{"compound": "AgTeI", "space_group": "C2/m", "method": "TM", "remark": "doubtful: it includes the strain energy of another functional's geometry", "formation energy per atom [eV atom⁻¹]": -0.19}
{"compound": "TaPtGe", "space_group": "#62", "method": "PBEsol", "formation energy per atom [eV atom⁻¹]": -0.47}
{"compound": "LiAgScAlSe4", "space_group": "I-4", "method": "vdW-DF-cx", "formation energy per atom [eV atom⁻¹]": -1.02}
{"compound": "zirconium molybdate (ZrMo₂O₈)", "space_group": "#164", "method": "rev-vdW-DF2", "formation energy per atom [eV atom⁻¹]": -2.53}